Relaxed structures from a DFT study of an ordered monolayer of the aminosilane C10H17NSi (O-H* + R-SiMe2(NMe2) → O-SiMe2R* + HNMe2, R = phenyl) on hydroxylated wurtzite ZnO(0001), with 5.6 bridging OH per nm²

They can include metastable forms, forms that only their symmetry keeps from distorting, and reference structures, such as a clean host or a free molecule. Many lattices were held, and may come from another functional. Learned potentials proposed many of the starting structures, and made any amorphous part.

A slab (16 C, 28 H, 36 O, 2 Si and 32 Zn atoms), relaxed in rev-vdW-DF2 with the first 36 atoms held:
114
Lattice="-5.587 6.4513 0 -5.587 -6.4513 0 0 0 42" pbc="T T F"
H -4.724 -4.875 1
H -4.724 -1.65 1
H -4.724 1.576 1
H -4.724 4.802 1
O -4.727 -4.874 1.964
O -7.502 -3.254 1.997
O -4.727 -1.648 1.964
O -7.502 -0.029 1.997
O -1.915 -0.028 1.997
O -4.727 1.577 1.964
O -7.502 3.197 1.997
O -4.727 4.803 1.964
Zn -6.699 -4.867 2.592
Zn -3.689 -3.261 2.626
Zn -6.699 -1.641 2.592
Zn -9.275 -0.035 2.626
Zn -3.689 -0.035 2.626
Zn -6.699 1.585 2.592
Zn -3.689 3.19 2.626
Zn -6.699 4.81 2.592
O -6.568 -4.865 4.586
O -3.836 -3.272 4.559
O -6.568 -1.639 4.586
O -9.422 -0.046 4.559
O -3.836 -0.047 4.559
O -6.568 1.587 4.586
O -3.835 3.179 4.559
O -6.568 4.812 4.586
Zn -7.536 -3.252 5.166
Zn -7.536 -0.026 5.166
Zn -1.949 -0.026 5.166
Zn -7.536 3.2 5.166
Zn -4.723 -4.886 5.272
Zn -4.723 -1.661 5.272
Zn -4.723 1.565 5.272
Zn -4.723 4.791 5.272
O -4.679 -4.906 7.245
O -7.548 -3.285 7.184
O -4.702 -1.606 7.245
O -1.943 -0.061 7.194
O -7.58 -0.024 7.161
O -4.746 1.546 7.229
O -7.587 3.178 7.177
O -4.766 4.81 7.242
Zn -6.558 -4.913 7.803
Zn -6.607 -1.616 7.752
Zn -3.837 -3.255 7.949
Zn -6.633 1.576 7.855
Zn -3.858 3.182 7.868
Zn -6.639 4.751 7.91
Zn -9.379 -0.083 8.014
Zn -3.763 0.003 7.984
O -6.64 -1.639 9.735
O -6.487 -4.87 9.812
O -6.612 1.592 9.817
O -3.832 3.163 9.841
O -4.002 -3.174 9.931
O -6.699 4.631 9.903
Zn -7.535 -3.296 10.017
O -9.343 -0.189 9.995
O -3.674 0.091 9.994
Zn -4.809 -1.478 10.479
Zn -1.784 -0.06 10.511
Zn -7.711 3.053 10.541
Zn -7.463 -0.015 10.6
Zn -4.662 -5.001 10.745
Zn -4.841 1.64 10.762
Zn -4.863 4.692 10.76
O -5.726 -0.165 11.803
O -0.227 -0.035 11.857
O -8.622 1.873 12.03
O -5.004 3.169 12.243
H -7.586 -2.117 12.312
H -5.872 -0.284 12.762
H -0.398 -0.022 12.816
H -2.369 1.445 12.751
H -3.289 -1.585 12.94
H -8.709 -0.893 12.981
H -5.687 -3.422 13.23
C -8.233 -1.871 13.175
H -7.198 4.286 13.191
Si -3.92 3.236 13.492
C -2.641 -2.214 13.58
C -3.015 1.589 13.637
Si -8.857 2.468 13.56
H -3.703 0.731 13.682
H -6.078 1.481 13.821
C -5.095 -3.907 14.026
H -7.576 -1.742 14.051
H -5.538 -4.897 14.214
H -2.354 1.553 14.519
H -5.639 5.475 14.473
H -2.646 -1.776 14.592
C -6.637 1.004 14.632
C -7.988 1.353 14.813
H -5.234 -3.303 14.941
C -4.682 3.668 15.173
H -4.96 -0.193 15.299
C -5.457 4.827 15.335
C -6.01 0.069 15.459
C -8.675 0.754 15.883
H -9.725 0.998 16.063
H -3.84 1.985 16.253
C -4.445 2.894 16.323
C -6.724 -0.534 16.499
C -6.009 5.182 16.566
H -1.035 -0.366 16.652
C -8.056 -0.181 16.717
H -6.239 -1.276 17.14
H -8.627 -0.654 17.521
C -4.982 3.241 17.564
C -5.777 4.383 17.687
H -4.793 2.61 18.436
H -6.21 4.651 18.654

A slab (8 H, 36 O and 32 Zn atoms), relaxed in rev-vdW-DF2 with the first 36 atoms held:
76
Lattice="-5.587 6.4513 0 -5.587 -6.4513 0 0 0 42" pbc="T T F"
H -4.724 -4.875 1
H -4.724 -1.65 1
H -4.724 1.576 1
H -4.724 4.802 1
O -4.727 -4.874 1.964
O -7.502 -3.254 1.997
O -4.727 -1.648 1.964
O -7.502 -0.028 1.997
O -1.915 -0.028 1.997
O -4.727 1.577 1.964
O -7.502 3.197 1.997
O -4.727 4.803 1.964
Zn -6.699 -4.867 2.592
Zn -3.689 -3.261 2.626
Zn -6.699 -1.641 2.592
Zn -9.276 -0.035 2.626
Zn -3.689 -0.035 2.626
Zn -6.699 1.585 2.592
Zn -3.689 3.19 2.626
Zn -6.699 4.81 2.592
O -6.568 -4.865 4.586
O -3.836 -3.272 4.559
O -6.568 -1.639 4.586
O -9.423 -0.046 4.559
O -3.836 -0.046 4.559
O -6.568 1.587 4.586
O -3.835 3.179 4.559
O -6.568 4.812 4.586
Zn -7.536 -3.252 5.166
Zn -7.536 -0.026 5.166
Zn -1.949 -0.026 5.166
Zn -7.536 3.2 5.166
Zn -4.723 -4.886 5.272
Zn -4.723 -1.661 5.272
Zn -4.723 1.565 5.272
Zn -4.723 4.791 5.272
O -7.594 -3.265 7.158
O -7.596 -0.039 7.158
O -2.007 -0.039 7.157
O -7.594 3.186 7.158
O -4.701 -4.881 7.26
O -4.702 -1.656 7.259
O -4.703 1.569 7.259
O -4.702 4.796 7.258
Zn -6.618 -4.878 7.747
Zn -6.619 -1.651 7.745
Zn -6.62 1.572 7.748
Zn -6.619 4.799 7.746
Zn -3.81 -3.268 8.02
Zn -9.398 -0.043 8.021
Zn -3.809 -0.042 8.018
Zn -3.809 3.183 8.018
O -6.633 -4.878 9.697
O -6.634 -1.653 9.695
O -6.634 1.569 9.698
O -6.634 4.799 9.695
O -3.797 -3.268 10.058
O -9.384 -0.046 10.06
O -3.795 -0.045 10.055
O -3.798 3.18 10.056
Zn -7.466 -3.265 10.431
Zn -7.465 -0.043 10.432
Zn -1.877 -0.041 10.432
Zn -7.464 3.184 10.426
Zn -4.903 -4.881 10.688
Zn -4.907 -1.654 10.694
Zn -4.903 1.567 10.692
Zn -4.907 4.794 10.696
O -5.904 -3.263 11.842
O -5.896 -0.04 11.841
O -0.318 -0.041 11.844
O -5.899 3.188 11.842
H -6.037 -3.262 12.808
H -6.023 -0.037 12.807
H -0.453 -0.038 12.809
H -6.034 3.197 12.807

A slab (16 C, 28 H, 36 O, 2 Si and 32 Zn atoms), relaxed in rev-vdW-DF2 with the first 36 atoms held:
114
Lattice="5.587 0 0 0 12.9026 0 0 0 42" pbc="T T F"
H 0.863 1.576 1
H 0.863 4.802 1
H 0.863 8.027 1
H 0.863 11.253 1
O 0.86 1.577 1.964
O 3.672 3.197 1.997
O 0.86 4.803 1.964
O 3.672 6.423 1.997
O 0.86 8.029 1.964
O 3.672 9.649 1.997
O 0.86 11.254 1.964
O 3.672 12.874 1.997
Zn 4.475 1.585 2.592
Zn 1.899 3.19 2.626
Zn 4.475 4.81 2.592
Zn 1.899 6.416 2.626
Zn 4.475 8.036 2.592
Zn 1.899 9.642 2.626
Zn 4.475 11.262 2.592
Zn 1.899 12.867 2.626
O 4.606 1.587 4.586
O 1.752 3.179 4.559
O 4.606 4.812 4.586
O 1.752 6.405 4.559
O 4.606 8.038 4.586
O 1.752 9.63 4.559
O 4.606 11.264 4.586
O 1.752 12.856 4.559
Zn 3.638 3.2 5.166
Zn 3.638 6.425 5.166
Zn 3.638 9.651 5.166
Zn 3.638 12.877 5.166
Zn 0.864 1.565 5.272
Zn 0.864 4.791 5.272
Zn 0.864 8.016 5.272
Zn 0.864 11.242 5.272
O 0.874 1.538 7.244
O 3.621 3.188 7.175
O 0.877 4.849 7.24
O 3.578 6.422 7.184
O 0.874 7.989 7.244
O 3.621 9.639 7.175
O 0.877 11.301 7.24
O 3.579 12.874 7.184
Zn 4.574 1.555 7.804
Zn 4.57 4.828 7.783
Zn 4.573 8.006 7.803
Zn 4.57 11.28 7.781
Zn 1.738 3.194 7.881
Zn 1.738 9.645 7.881
Zn 1.789 6.418 8.088
Zn 1.79 12.87 8.088
O 4.584 1.583 9.796
O 4.57 4.793 9.762
O 4.582 8.033 9.795
O 4.571 11.245 9.761
O 1.73 3.213 9.852
O 1.731 9.665 9.851
Zn 3.606 3.187 10.1
O 1.81 6.437 10.121
Zn 3.607 9.639 10.1
O 1.812 12.889 10.12
Zn 3.723 6.408 10.561
Zn 3.725 12.86 10.56
Zn 0.745 1.632 10.792
Zn 0.717 4.776 10.785
Zn 0.744 8.084 10.789
Zn 0.718 11.227 10.782
O 5.244 6.367 11.907
O 5.249 12.821 11.905
O 0.48 3.179 12.161
O 0.473 9.628 12.154
H 3.598 4.054 12.772
H 5.03 6.213 12.847
H 3.588 10.51 12.769
H 2.416 11.866 12.848
H 5.038 12.672 12.847
H 2.428 5.412 12.851
H 2.984 1.382 13.228
H 2.984 7.84 13.224
C 2.771 4.495 13.359
C 2.759 10.949 13.356
Si 1.365 9.7 13.546
Si 1.374 3.249 13.552
H 1.369 7.217 13.647
H 1.369 0.767 13.661
C 2.109 1.551 13.883
C 2.105 8.003 13.875
H 3.201 4.796 14.33
H 3.188 11.25 14.327
H 2.447 1.426 14.924
H 2.438 7.876 14.917
C 0.284 3.744 15.017
C 0.272 10.191 15.009
H 4.908 8.247 15.149
H 4.917 1.802 15.157
H 1.019 5.775 15.198
H 1.002 12.224 15.191
C 4.961 2.82 15.561
C 0.303 5.037 15.57
C 4.95 9.265 15.553
C 0.287 11.484 15.562
C 4.09 3.174 16.593
C 5.017 5.404 16.6
C 4.078 9.617 16.585
C 5 11.849 16.592
H 3.381 2.442 16.992
H 5.049 6.418 17.007
H 3.37 8.884 16.983
H 5.03 12.863 17
C 4.109 4.473 17.109
C 4.094 10.916 17.101
H 3.417 4.756 17.907
H 3.401 11.197 17.898

A slab (16 C, 28 H, 36 O, 2 Si and 32 Zn atoms), relaxed in rev-vdW-DF2 with the first 36 atoms held:
114
Lattice="-5.587 9.677 0 -5.587 -3.2257 0 0 0 42" pbc="T T F"
H -4.724 -1.65 1
H -4.724 1.576 1
H -4.724 4.802 1
H -4.724 8.027 1
O -4.727 -1.648 1.964
O -1.915 -0.029 1.997
O -4.727 1.577 1.964
O -7.502 3.197 1.997
O -1.915 3.197 1.997
O -4.727 4.803 1.964
O -7.502 6.423 1.997
O -4.727 8.029 1.964
Zn -3.689 -0.035 2.626
Zn -6.699 1.585 2.592
Zn -1.112 1.585 2.592
Zn -9.276 3.19 2.626
Zn -3.688 3.19 2.626
Zn -6.699 4.81 2.592
Zn -9.275 6.416 2.626
Zn -6.699 8.036 2.592
O -3.836 -0.047 4.559
O -6.568 1.587 4.586
O -0.981 1.587 4.586
O -3.836 3.179 4.559
O -6.568 4.812 4.586
O -9.423 6.405 4.559
O -3.836 6.405 4.559
O -6.568 8.038 4.586
Zn -1.949 -0.026 5.166
Zn -7.536 3.2 5.166
Zn -1.949 3.2 5.166
Zn -7.536 6.425 5.166
Zn -4.723 -1.661 5.272
Zn -4.723 1.565 5.272
Zn -4.723 4.791 5.272
Zn -4.723 8.016 5.272
O -2 -0.037 7.147
O -7.58 3.193 7.145
O -2.011 3.204 7.162
O -7.611 6.433 7.167
O -4.709 -1.67 7.254
O -4.704 1.565 7.267
O -4.708 4.789 7.252
O -4.706 8.019 7.271
Zn -1.041 1.581 7.746
Zn -6.627 4.816 7.743
Zn -6.623 1.586 7.769
Zn -6.625 8.035 7.774
Zn -3.799 -0.065 7.993
Zn -3.814 3.185 8.018
Zn -9.41 6.409 8.039
Zn -3.791 6.393 7.99
O -6.641 1.618 9.727
O -1.072 1.601 9.679
O -6.66 4.848 9.676
O -6.644 8.068 9.731
O -3.788 -0.098 10.012
O -3.757 6.361 10.004
O -3.828 3.173 10.085
O -9.437 6.399 10.138
Zn -1.895 3.209 10.443
Zn -7.484 6.442 10.448
Zn -1.889 0.009 10.489
Zn -4.855 1.507 10.545
Zn -7.447 3.242 10.493
Zn -4.861 7.946 10.585
Zn -4.968 -1.656 10.746
Zn -4.935 4.814 10.708
O -5.892 0.004 11.787
O -5.838 6.489 11.782
O -6.069 3.522 11.979
O -0.618 0.255 12.061
H -6.047 -0.103 12.745
H -5.879 6.371 12.752
H -7.914 7.403 12.843
H -3.267 -0.773 13.063
H -4.239 1.247 13.097
H -7.643 1.252 13.254
H -9.928 4.755 13.327
C -2.457 -1.392 13.491
H -3.452 2.788 13.512
Si -0.879 -0.357 13.566
Si -5.924 3.051 13.552
C -4.301 2.126 13.759
C -7.464 2.063 13.979
H -8.345 2.729 13.959
C -4.932 8.395 14.161
H -5.098 -1.002 14.342
H -7.9 5.11 14.442
H -8.383 7.917 14.47
H -9.883 5.881 14.71
H -4.134 1.773 14.787
C -5.884 4.435 14.852
H -5.171 7.574 14.857
C -1.135 0.922 14.953
H -7.411 1.62 14.985
C -5.873 -1.19 15.093
C -7.032 5.211 15.099
H -3.895 3.996 15.601
C -4.802 4.587 15.741
H -2.746 -0.159 15.927
C -2.071 0.7 15.98
C -5.966 -0.328 16.19
C -7.11 6.079 16.19
H -5.297 0.533 16.268
H -8.027 6.647 16.375
C -4.862 5.473 16.82
C -2.173 1.555 17.081
C -6.021 6.215 17.054
C -6.915 -0.564 17.187
H -4 5.578 17.486
H -2.916 1.357 17.858
H -6.077 6.9 17.904
H -6.991 0.11 18.044

A slab (8 H, 36 O and 32 Zn atoms), relaxed in rev-vdW-DF2 with the first 36 atoms held:
76
Lattice="5.587 0 0 0 12.9026 0 0 0 42" pbc="T T F"
H 0.863 1.576 1
H 0.863 4.802 1
H 0.863 8.027 1
H 0.863 11.253 1
O 0.86 1.577 1.964
O 3.672 3.197 1.997
O 0.86 4.803 1.964
O 3.672 6.423 1.997
O 0.86 8.029 1.964
O 3.672 9.649 1.997
O 0.86 11.254 1.964
O 3.672 12.874 1.997
Zn 4.475 1.585 2.592
Zn 1.899 3.19 2.626
Zn 4.475 4.81 2.592
Zn 1.899 6.416 2.626
Zn 4.475 8.036 2.592
Zn 1.899 9.642 2.626
Zn 4.475 11.262 2.592
Zn 1.899 12.867 2.626
O 4.606 1.587 4.586
O 1.752 3.179 4.559
O 4.606 4.812 4.586
O 1.752 6.405 4.559
O 4.606 8.038 4.586
O 1.752 9.63 4.559
O 4.606 11.264 4.586
O 1.752 12.856 4.559
Zn 3.638 3.2 5.166
Zn 3.638 6.425 5.166
Zn 3.638 9.651 5.166
Zn 3.638 12.877 5.166
Zn 0.864 1.565 5.272
Zn 0.864 4.791 5.272
Zn 0.864 8.016 5.272
Zn 0.864 11.242 5.272
O 3.586 3.189 7.156
O 3.585 6.416 7.156
O 3.585 9.641 7.156
O 3.585 12.866 7.156
O 0.89 1.573 7.257
O 0.89 4.801 7.258
O 0.89 8.024 7.258
O 0.89 11.251 7.258
Zn 4.56 1.576 7.749
Zn 4.56 4.803 7.748
Zn 4.56 11.253 7.75
Zn 4.56 8.029 7.75
Zn 1.783 3.187 8.014
Zn 1.783 6.413 8.019
Zn 1.783 9.637 8.018
Zn 1.783 12.863 8.018
O 4.543 1.572 9.697
O 4.543 4.804 9.695
O 4.538 8.026 9.697
O 4.539 11.251 9.697
O 1.793 3.187 10.049
O 1.79 6.412 10.059
O 1.787 9.639 10.055
O 1.791 12.866 10.058
Zn 3.714 3.187 10.423
Zn 3.709 6.413 10.434
Zn 3.708 9.639 10.436
Zn 3.709 12.864 10.434
Zn 0.685 1.576 10.69
Zn 0.685 4.797 10.69
Zn 0.681 8.025 10.692
Zn 0.68 11.251 10.69
O 5.277 3.187 11.834
O 5.266 6.413 11.844
O 5.265 9.637 11.845
O 5.268 12.862 11.844
H 5.135 3.191 12.798
H 5.129 6.421 12.808
H 5.122 9.637 12.808
H 5.132 12.855 12.808

A slab (16 C, 30 H, 45 O, 2 Si and 40 Zn atoms), relaxed in rev-vdW-DF2 with the first 45 atoms held:
133
Lattice="-5.587 9.677 0 -5.587 -6.4513 0 0 0 42" pbc="T T F"
H -4.724 -4.875 1
H -4.724 -1.65 1
H -4.724 1.576 1
H -4.724 4.802 1
H -4.724 8.027 1
O -4.727 -4.874 1.964
O -4.727 -1.648 1.964
O -7.502 -0.029 1.997
O -1.915 -0.028 1.997
O -4.727 1.577 1.964
O -7.502 3.197 1.997
O -1.915 3.197 1.997
O -4.727 4.803 1.964
O -7.502 6.423 1.997
O -4.727 8.029 1.964
Zn -3.689 -3.261 2.626
Zn -6.699 -1.641 2.592
Zn -9.276 -0.035 2.626
Zn -3.689 -0.035 2.626
Zn -6.699 1.585 2.592
Zn -1.112 1.585 2.592
Zn -9.276 3.19 2.626
Zn -3.689 3.19 2.626
Zn -6.699 4.81 2.592
Zn -6.699 8.036 2.592
O -3.836 -3.272 4.559
O -6.568 -1.639 4.586
O -3.836 -0.047 4.559
O -6.568 1.587 4.586
O -0.981 1.587 4.586
O -9.423 3.179 4.559
O -3.836 3.179 4.559
O -6.568 4.812 4.586
O -3.836 6.405 4.559
O -6.568 8.038 4.586
Zn -7.536 -0.026 5.166
Zn -1.949 -0.026 5.166
Zn -7.536 3.2 5.166
Zn -1.949 3.2 5.166
Zn -7.536 6.425 5.166
Zn -4.723 -4.886 5.272
Zn -4.723 -1.661 5.272
Zn -4.723 1.565 5.272
Zn -4.723 4.791 5.272
Zn -4.723 8.016 5.272
O -1.987 -0.04 7.15
O -7.58 -0.031 7.151
O -7.593 3.196 7.154
O -2.021 3.192 7.167
O -7.593 6.414 7.166
O -4.701 -4.871 7.258
O -4.7 -1.66 7.258
O -4.693 1.581 7.256
O -4.702 4.8 7.265
O -4.703 8.031 7.252
Zn -6.618 -1.649 7.745
Zn -6.614 1.587 7.745
Zn -1.031 1.581 7.747
Zn -6.621 4.801 7.768
Zn -6.614 8.023 7.764
Zn -3.808 -3.268 8.031
Zn -3.793 -0.039 7.988
Zn -9.395 3.189 8.02
Zn -3.823 3.19 8.04
Zn -3.799 6.423 7.998
O -6.645 -1.656 9.695
O -6.61 1.598 9.688
O -1.061 1.581 9.693
O -6.627 4.79 9.721
O -6.627 8.005 9.715
O -3.766 -0.039 10
O -9.389 3.194 10.042
O -3.761 6.44 10.018
O -3.807 -3.266 10.096
O -3.85 3.199 10.137
Zn -7.437 -0.016 10.408
Zn -1.869 -0.047 10.439
Zn -1.894 3.185 10.424
Zn -7.459 6.399 10.447
Zn -7.474 3.179 10.469
Zn -4.891 -1.632 10.644
Zn -4.927 -4.877 10.705
Zn -4.897 1.551 10.692
Zn -4.887 4.856 10.679
Zn -4.883 8.029 10.695
O -5.806 -0.03 11.777
O -0.317 -0.033 11.828
O -5.811 6.382 11.834
O -6.005 -3.28 11.92
O -6.221 3.118 12.073
H -8.092 -1.174 12.66
H -5.876 -0.018 12.75
H -0.477 0.061 12.785
H -5.822 6.299 12.807
H -3.643 -2.347 12.947
H -9.252 3.838 12.911
H -3.385 3.767 13.045
H -8.224 5.294 12.98
Si -6.529 -2.958 13.449
C -2.57 4.437 13.373
H -8.238 1.073 13.455
C -8.445 4.336 13.479
Si -6.934 3.21 13.555
C -3.89 -1.907 13.921
H -2.029 1.306 13.999
C -7.562 1.548 14.187
H -1.855 -1.278 14.284
H -2.872 4.856 14.346
C -5.212 -1.983 14.393
H -6.76 0.83 14.426
C -1.234 1.925 14.448
H -5.896 -5.123 14.532
H -8.841 4.571 14.482
C -2.878 -1.31 14.674
H -6.527 5.932 14.773
C -5.773 3.897 14.883
H -8.138 1.701 15.117
C -5.801 5.257 15.244
H -4.823 1.996 15.333
H -1.557 2.179 15.472
C -4.875 3.063 15.574
C -5.487 -1.414 15.651
C -3.173 -0.757 15.923
H -6.506 -1.448 16.052
C -4.958 5.772 16.232
C -4.482 -0.802 16.407
H -2.383 -0.285 16.513
H -5.001 6.834 16.489
C -4.042 3.564 16.577
C -4.075 4.923 16.903
H -3.361 2.892 17.108
H -4.721 -0.363 17.379
H -3.422 5.318 17.685

A slab (16 C, 30 H, 45 O, 2 Si and 40 Zn atoms), relaxed in rev-vdW-DF2 with the first 45 atoms held:
133
Lattice="5.587 0 0 0 16.1283 0 0 0 42" pbc="T T F"
H 0.863 1.576 1
H 0.863 4.802 1
H 0.863 8.027 1
H 0.863 11.253 1
H 0.863 14.479 1
O 0.86 1.577 1.964
O 3.672 3.197 1.997
O 0.86 4.803 1.964
O 3.672 6.423 1.997
O 0.86 8.029 1.964
O 3.672 9.649 1.997
O 0.86 11.254 1.964
O 3.672 12.874 1.997
O 0.86 14.48 1.964
O 3.672 16.1 1.997
Zn 4.475 1.585 2.592
Zn 1.899 3.19 2.626
Zn 4.475 4.81 2.592
Zn 1.899 6.416 2.626
Zn 4.475 8.036 2.592
Zn 1.899 9.642 2.626
Zn 4.475 11.262 2.592
Zn 1.899 12.867 2.626
Zn 4.475 14.487 2.592
Zn 1.899 16.093 2.626
O 4.606 1.587 4.586
O 1.752 3.179 4.559
O 4.606 4.812 4.586
O 1.752 6.405 4.559
O 4.606 8.038 4.586
O 1.752 9.63 4.559
O 4.606 11.264 4.586
O 1.752 12.856 4.559
O 4.606 14.489 4.586
O 1.752 16.082 4.559
Zn 3.638 3.2 5.166
Zn 3.638 6.425 5.166
Zn 3.638 9.651 5.166
Zn 3.638 12.877 5.166
Zn 3.638 16.102 5.166
Zn 0.864 1.565 5.272
Zn 0.864 4.791 5.272
Zn 0.864 8.016 5.272
Zn 0.864 11.242 5.272
Zn 0.864 14.467 5.272
O 0.893 1.585 7.239
O 3.61 3.202 7.153
O 0.905 4.788 7.247
O 3.632 6.441 7.162
O 3.587 9.648 7.157
O 3.52 12.882 7.151
O 3.6 16.088 7.153
O 0.887 8.01 7.274
O 0.857 11.242 7.271
O 0.85 14.474 7.274
Zn 4.568 1.577 7.744
Zn 4.58 4.81 7.754
Zn 4.561 8.064 7.803
Zn 4.516 11.29 7.762
Zn 4.519 14.455 7.794
Zn 1.807 3.177 8.001
Zn 1.823 6.386 7.969
Zn 1.79 9.638 7.999
Zn 1.737 12.859 8.048
Zn 1.787 16.099 7.96
O 4.57 1.581 9.684
O 4.593 4.839 9.705
O 4.42 11.366 9.687
O 4.554 8.124 9.781
O 4.456 14.423 9.751
O 1.812 0.01 9.977
O 1.853 3.173 10.013
O 1.889 6.338 10.003
O 1.777 9.59 10.05
O 1.606 12.86 10.128
Zn 3.753 3.205 10.424
Zn 3.713 16.114 10.424
Zn 3.801 6.447 10.459
Zn 0.787 7.91 10.5
Zn 0.671 14.59 10.542
Zn 3.696 9.734 10.572
Zn 0.61 11.16 10.59
Zn 3.561 12.88 10.625
Zn 0.715 1.599 10.693
Zn 0.751 4.755 10.661
O 5.335 3.195 11.772
O 5.318 16.082 11.769
O 5.389 6.48 11.896
O 5.059 10.165 12.007
H 4.696 10.963 12.475
O 4.235 12.82 12.459
H 5.347 3.286 12.744
H 2.707 7.537 12.706
H 5.269 15.961 12.735
H 1.458 8.838 12.812
H 2.663 15.494 12.77
H 2.914 4.965 12.872
H 1.401 14.229 12.938
C 1.842 7.912 13.282
Si 0.435 6.679 13.424
H 1.108 11.855 13.437
C 2.269 14.702 13.432
H 3.511 2.639 13.466
C 2.249 4.397 13.538
Si 3.59 13.42 13.839
C 2.605 3.089 13.88
C 1.068 4.99 14.028
H 2.217 8.212 14.273
H 1.888 15.189 14.344
H 4.441 8.295 14.433
C 1.535 11.52 14.39
H 5.168 15.24 14.602
C 1.801 2.344 14.746
C 4.808 7.296 14.708
H 5.479 10.175 14.745
H 3.936 6.636 14.837
C 0.282 4.22 14.91
C 2.744 12.071 14.852
H 2.081 1.322 15.01
C 4.802 14.28 15.004
C 0.832 10.572 15.133
C 0.64 2.917 15.269
H 4.946 4.64 15.319
H 0.093 13.667 15.257
H 5.324 7.375 15.681
H 4.265 14.512 15.941
H 0.005 2.346 15.953
C 3.235 11.613 16.088
C 1.336 10.137 16.361
H 4.176 12.009 16.482
C 2.545 10.653 16.834
H 0.785 9.398 16.949
H 2.949 10.312 17.791

A slab (16 C, 30 H, 45 O, 2 Si and 40 Zn atoms), relaxed in rev-vdW-DF2 with the first 45 atoms held:
133
Lattice="-5.587 12.9026 0 -5.587 -3.2257 0 0 0 42" pbc="T T F"
H -4.724 -1.65 1
H -4.724 1.576 1
H -4.724 4.802 1
H -10.311 8.027 1
H -4.724 8.027 1
O -4.727 -1.648 1.964
O -1.915 -0.029 1.997
O -4.727 1.577 1.964
O -7.502 3.197 1.997
O -1.915 3.197 1.997
O -4.727 4.803 1.964
O -7.502 6.423 1.997
O -10.314 8.029 1.964
O -4.727 8.029 1.964
O -7.502 9.649 1.997
Zn -3.688 -0.035 2.626
Zn -6.699 1.585 2.592
Zn -1.112 1.585 2.592
Zn -3.688 3.19 2.626
Zn -6.699 4.81 2.592
Zn -9.275 6.416 2.626
Zn -3.688 6.416 2.626
Zn -6.699 8.036 2.592
Zn -9.275 9.642 2.626
Zn -6.699 11.262 2.592
O -3.836 -0.047 4.559
O -6.568 1.587 4.586
O -0.981 1.587 4.586
O -3.836 3.179 4.559
O -6.568 4.812 4.586
O -9.422 6.405 4.559
O -3.836 6.405 4.559
O -6.568 8.038 4.586
O -9.422 9.63 4.559
O -6.568 11.264 4.586
Zn -1.949 -0.026 5.166
Zn -7.536 3.2 5.166
Zn -1.949 3.2 5.166
Zn -7.536 6.425 5.166
Zn -7.536 9.651 5.166
Zn -4.723 -1.661 5.272
Zn -4.723 1.565 5.272
Zn -4.723 4.791 5.272
Zn -10.31 8.016 5.272
Zn -4.723 8.016 5.272
O -2 -0.038 7.157
O -7.579 3.19 7.152
O -2.02 3.182 7.164
O -7.584 6.411 7.155
O -7.597 9.64 7.156
O -4.702 -1.653 7.259
O -4.706 1.578 7.26
O -4.69 4.799 7.262
O -10.284 8.031 7.259
O -4.703 8.036 7.25
Zn -6.625 1.566 7.748
Zn -6.609 4.803 7.749
Zn -6.618 8.03 7.749
Zn -6.615 11.247 7.746
Zn -1.029 1.578 7.751
Zn -3.807 -0.036 8.01
Zn -3.82 3.183 8.038
Zn -9.388 6.417 8.011
Zn -3.799 6.428 7.996
Zn -9.393 9.641 8.027
O -6.648 1.543 9.694
O -1.045 1.573 9.705
O -6.61 4.782 9.701
O -6.632 8.02 9.693
O -6.629 11.225 9.695
O -3.783 -0.029 10.035
O -9.36 6.421 10.04
O -3.774 6.451 10.016
O -3.837 3.19 10.125
O -9.389 9.644 10.079
Zn -1.861 -0.055 10.39
Zn -7.442 3.174 10.417
Zn -1.895 3.169 10.45
Zn -7.451 6.402 10.435
Zn -7.466 9.62 10.448
Zn -4.873 4.852 10.647
Zn -4.891 -1.641 10.688
Zn -4.933 1.552 10.721
Zn -4.895 8.043 10.681
Zn -4.899 11.237 10.691
O -5.864 -0.068 11.817
O -5.869 6.379 11.801
O -5.877 9.607 11.822
O -0.334 -0.096 11.907
O -6.082 3.031 12.012
H -3.574 5.967 12.716
H -5.923 -0.049 12.791
H -6.012 6.308 12.762
H -5.899 9.624 12.799
H -2.875 4.328 12.858
H -8.268 11.043 13.014
H -3.243 -0.167 13.067
C -2.92 5.326 13.331
C -2.57 -0.899 13.549
Si -0.788 -0.297 13.477
Si -6.798 2.892 13.486
H -7.679 5.244 13.706
H -9.001 9.016 13.689
H -3.842 2.479 14.108
H -1.363 2.046 14.197
H -5.19 -1.486 14.273
C -7.04 4.571 14.302
H -3.422 5.208 14.306
C -9.458 8.296 14.378
C -5.273 11.384 14.411
C -0.596 1.297 14.453
H -6.067 5.059 14.485
H -2.934 -1.034 14.58
C -5.825 1.914 14.78
C -4.425 1.98 14.892
C -8.635 7.552 15.222
H -7.55 7.684 15.186
H -7.526 4.439 15.282
C -5.813 10.438 15.302
H -6.898 10.299 15.359
H -0.662 1.101 15.535
C -6.526 1.262 15.814
H -2.029 4.409 15.771
C -3.76 1.439 15.996
H -2.675 1.519 16.07
C -9.197 6.637 16.118
C -4.993 9.68 16.145
H -8.556 6.061 16.787
H -5.437 8.957 16.834
C -5.867 0.705 16.911
C -4.478 0.8 17.007
H -6.44 0.2 17.693
H -3.954 0.377 17.868
